Computed values

We ran optB88-vdW//r²SCAN+rVV10 on tricarbonyl(1,3-cyclohexadiene)ruthenium adsorbed on a full inhibitor layer of bis(dimethylamino)dimethylsilane (bound by SiMe2(NMe2)2 + H* → SiC4H12N* + C2H7N; 2.1 per nm²) on a-SiO2 (4.1 OH/nm²) (1.45 nm² supercell) (remark: not checked against measurements; one patch of a glass that a learned potential made; the slab has a lower form) and found that its molecular adsorption energy (negative if bound) is -0.99 eV.

We ran rev-vdW-DF2//r²SCAN+rVV10 on H2O adsorbed on a full inhibitor layer of ethanol (bound by EtOH → C2H5O* + ½ H2; 5.7 per nm²) on bare Ru(0001) (1.57 nm² cell) (remark: r2SCAN+rVV10 missed its lab check on layers' densities and losses; includes a rearrangement of the surface) and found that its molecular adsorption energy (negative if bound) is -0.41 eV.

When Mo(CO)6 adsorbed on a full inhibitor layer of butyltrihydroxysilane (bound by Si(nBu)(OH)3 + OH* → SiC4H11O3* + H2O; 3.6 per nm²), less one molecule per cell, on a-Al2O3 (7.2 OH/nm²) (1.11 nm² supercell) is calculated with ωB97M-V//r²SCAN+rVV10 (remark: not checked against measurements; one patch of a glass that a learned potential made; the reference layer relaxed to a lower form; the slab has a lower form), the molecular adsorption energy (negative if bound) is -0.81 eV.

We ran optB88-vdW//r²SCAN+rVV10 on H2 adsorbed on amorphous HfO2 (6.7 OH nm⁻²) with co-adsorbed MoOCl3 and Cl from MoOCl4 dissociation (1.19 nm² supercell) (remark: not checked against measurements; one patch of a glass that a learned potential made; the precursor's own reaction is doubtful; the reference surface relaxed to a lower form) and found that its molecular adsorption energy (negative if bound) is -0.04 eV.

We ran optB88-vdW//r²SCAN+rVV10 on MoO2Cl2 adsorbed on a full inhibitor layer of CF3COOH (bound by CF3COOH + NH2* → C2O2F3* + NH3; 3.4 per nm²), less one molecule per cell, on a-Si3N4 surface bearing 4.3 NH2 groups and 4.3 NH groups per nm² (1.16 nm² supercell) (remark: not checked against measurements; one patch of a glass that a learned potential made; the slab has a lower form) and found that its molecular adsorption energy (negative if bound) is -1.01 eV.

We ran RPBE//r²SCAN+rVV10 on bis(acetylacetonato)dioxomolybdenum adsorbed on bare W(110) surface (1.48 nm² supercell) (remark: not checked against measurements; the adsorbed molecule has a nearly broken bond) and found that its molecular adsorption energy (negative if bound) is -2.19 eV.